Simulation summary

single added water, H₂O or 2OH, in amorphous In–Ga–O (In:Ga = 1:5 at.), at a site beside a void where it rests at charge 0 as two hydroxyls, with O bonded to Ga at 1.92 Å, In at 2.15 Å, and O bonded to Ga at 1.95 Å, In at 2.18 Å
functional: HSE06 (relaxed in HSE06)
remark: a learned potential made the glass; not checked against measurements, and a related check on crystals missed; one site in one model; includes a lasting rearrangement of the glass
energy of two hydroxyls relative to the intact molecule: -0.23 eV

Be on Ta's site in amorphous Ta50N32O18, mean over sites
functional: r²SCAN
remark: not checked against measurements; a learned potential made the glass
energy of substitution with Be and Ta chemical potentials taken from the bulk elements: 0.22 eV

otherwise clean Ge(001)-2×1 under +1.5% in-plane strain, reaction GeH3* → GeH2* + H* (decomposition of an adsorbed fragment; the group's H moves to a surface Ge atom that is two bonds from its site, and its Ge atom bonds to a surface Ge atom that is two bonds from its site) at the two atoms of one dimer (Ge-GeH3 and Ge-H), 2.64 nm² cell
functional: HSE06-D3(BJ)//r2SCAN+rVV10
remark: not checked against measurements; a state with two lone dangling bonds may have a lower, spin-polarized form
ΔrE: 0.06 eV

amorphous In-Ga-Zn oxide (In:Ga:Zn = 1:1:4), metal atom (of those within 4 Å) whose 1s level changes most at interstitial H (charge +1)
functional: HSE06 on r2SCAN geometries
remark: such values missed their lab check, which had only other elements; a learned potential made the glass; most sites include a lasting rearrangement of the glass
average magnitude of C_Q = e²qQ/h for ¹¹⁵In over 5 sites where the species is In: 287 MHz
unsigned quadrupolar coupling C_Q of the ¹¹⁵In nucleus, lowest value among 5 sites where the species is In: 228 MHz
¹¹⁵In quadrupole coupling e²qQ/h (C_Q), largest magnitude among 5 sites occupied by In: 379 MHz
¹¹⁵In C_Q magnitude std. dev. (1σ, 5 In sites): 58 MHz

cubic Y2O3, Ge_Y–H_i complex, charge -1, spin 1/2, on the Y site with 6 O at a mean 2.28 Å, about C1 symmetry, nucleus: O with 3 Y at 2.19 to 2.21 Å, 3.01 Å from the atom with the most spin
functional: HSE
remark: this charge is never the stable one
integrated p spin density inside the atomic PAW sphere: 0.010 electrons

P substituting for Ti at the coincidence interface of C54 TiSi2(001) with N-terminated TiN(111), substituting for Ti 1.5 Å from the interface plane, one solute atom per 1.38 nm², matched at 7:19 surface cells, rotated by 4.2°, TiN strained by -3.1% and -3.6%, with a the shortest axis and c the longest
functional: r²SCAN
remark: not checked against measurements; an idealized interface, with no sites tried inside the TiN; the solute relaxes over 1 Å off that site
segregation energy relative to a substitutional site in bulk TiSi2 (negative = favorable segregation): -1.88 eV

interface model of orthorhombic Hf0.5Zr0.5O2(100) on a-SiO2, Zr atom (bonded to 6 O at 2.04 to 2.28 Å; 3.8 Å from the defect's centre; 1.4 Å into the orthorhombic Hf0.5Zr0.5O2 from the interface) at an O vacancy with added H (charge +3; 1.4 Å into the amorphous SiO2 from the interface) in a stack
functional: HSE06 ΔSCF
remark: atoms' shifts narrowly missed their lab check; one small model of the interface; the alloy is an ordered stand-in; includes a wider rearrangement of the stack; atoms move off their sites; the passivant doesn't stay bonded at the defect
Zr 3d core-level shift vs. the average line in pristine orthorhombic Hf0.5Zr0.5O2: 0.96 eV

clean monoclinic HfO2(-111) surface, one impact of a neutral 25 eV N atom, incident along the normal, on a line that passes 0.80 Å from O 1.2 Å below the top and 1.59 Å from Hf 1.2 Å below the top, slab at 0 K
functional: r2SCAN molecular dynamics
remark: the total energy wasn't well conserved; one trajectory, not a mean
maximum recoil energy of any O target atom: 7.41 eV
maximum recoil energy of any Hf target atom: 1.48 eV

Si0.5Ge0.5(100)-2×1 capped with one Cl per dimer atom, etch step (*Ge)2SiCl2 + Cl(g) → (*Ge)SiCl3 + *Ge• (Cl• breaking the Si-Ge back bond, from the Si side; once the site has reacted with 1 Cl2), at a site where one Si atom starts bonded to Cl at 2.03, Cl at 2.09, Ge at 2.37, Ge at 2.43 Å, 1.22 nm² cell
functional: r2SCAN+rVV10
remark: not checked against measurements; includes the strain of a crowded layer; one random arrangement of the alloy; without the halogen atom's spin-orbit coupling
E_ads before reaction (negative = bound): -0.43 eV

Ir(111) (clean surface), O atom (in C5H7CuO2; bonded to C and Cu; one of 2 alike) of the adsorbed product of the step Cu(acac)2 → Cu(acac)* + acac*, coverage 0.98 per nm²
functional: r2SCAN on r2SCAN+rVV10 geometries
remark: the product may have lower forms
ground-state Bader charge of O: -1.17 e
Bader atomic charge q(O) in the core-hole final state, hole charge counted: -0.73 e
increase in the adsorbate's Bader electron population with the core hole (an overestimate of the charge transfer): 0.73

(Al, W) co-doped monoclinic HfO2 (P21/c) with 12.5% Al and 6.25% W on the cation sites, stress-free, one quasi-random Hf26Al4W2O64 cell
functional: r2SCAN+rVV10
average dynamical charge of Al, Born (transverse): 3.40 e
average dynamical charge of Hf, Born (transverse): 5.13 e
average dynamical charge of W, Born (transverse): 6.32 e
average dynamical charge of O, Born (transverse): -2.49 e

wurtzite ZnO, Al_Zn–Cu_Zn complex, charge 0, C1 symmetry
functional: HSE06 at r2SCAN's lattice
remark: the structure may be metastable in r2SCAN
average Al–O bond length over 4 bonds to the defect Al: 1.784 Å